DFT results

Within r²SCAN+rVV10, a substrate-free HfO<sub>2</sub> film 8 cation layers thick, cut parallel to the (112) plane of the tetragonal P42/nmc crystal (hkl in the 3.6 × 3.6 × 5.2 Å cell setting, 3 HCl/36 Å² adsorbed on each face) (remark: not checked against measurements; it may have no barrier to the lower form; sensitive to the arrangement of H; only metastable) is found to have a mean cation Bader charge in cation layer 7 (counted from the face with the higher vacuum level) of 2.66 e and a mean cation Bader charge in cation layer 8 (counted from the face with the higher vacuum level) of 2.62 e.